In3S4 (space group No. 141), Ru(In) center (6-fold site), 1 out of 12 | PBEsol+DMFT | maximum PM-phase persistent d-shell moment: 0.038 μB | maximum instantaneous local moment of a d shell: 1.306 μB
Mo2NiAl5 (space group No. 123), W(Mo) center (next to 12 Al), 1 out of 8 | PBEsol+DMFT | maximum PM-phase persistent d-shell moment: 0.378 μB | maximum instantaneous local moment of a d shell: 1.701 μB
V2Se3 (space group No. 12), 2D sheet, 1-layer slab | PBEsol+DMFT | maximum PM-phase persistent d-shell moment: 0.317 μB | maximum instantaneous local moment of a d shell: 1.874 μB
RuSn (space group No. 221) | PBEsol+DMFT | maximum PM-phase persistent d-shell moment: 0.060 μB | maximum instantaneous local moment of a d shell: 1.428 μB | m*/m_band: 1.162
MnFePt2Ni4 (space group No. 12), Al(Fe) center, 1 out of 4 | PBEsol+DMFT | maximum PM-phase persistent d-shell moment: 3.522 μB | maximum instantaneous local moment of a d shell: 3.685 μB
VSn2 (space group P6222), (0001) surface, 9.7 Å film | PBEsol+DMFT | maximum PM-phase persistent d-shell moment: 2.895 μB | maximum instantaneous local moment of a d shell: 3.242 μB
IrCo2Pt (space group No. 129) | PBEsol+DMFT | maximum PM-phase persistent d-shell moment: 0.682 μB | maximum instantaneous local moment of a d shell: 1.613 μB | m*/m_band: 1.802
CoNi4Cu5 (space group No. 12) | PBEsol+DMFT | maximum PM-phase persistent d-shell moment: 1.391 μB | maximum instantaneous local moment of a d shell: 1.753 μB | m*/m_band: 3.529
ScZnCrO4 (space group No. 74), Cr(Sc)^{0} center, 28-atom supercell | PBEsol+DMFT | maximum PM-phase persistent d-shell moment: 2.921 μB | maximum instantaneous local moment of a d shell: 3.063 μB
MnFe6Pt2Ni (space group P4mm), Cr substituting for Fe (next to 8 Fe and 4 Ni), 16.7% Cr | PBEsol+DMFT | maximum PM-phase persistent d-shell moment: 2.324 μB | maximum instantaneous local moment of a d shell: 2.658 μB
TiNiPt2Al2 (space group No. 6) | PBEsol+DMFT | maximum PM-phase persistent d-shell moment: 0.284 μB | maximum instantaneous local moment of a d shell: 1.612 μB | m*/m_band: 1.227
TaMnGe (space group P-62m), W substituting for Ta, 1 in 9 | PBEsol+DMFT | maximum PM-phase persistent d-shell moment: 1.288 μB | maximum instantaneous local moment of a d shell: 2.318 μB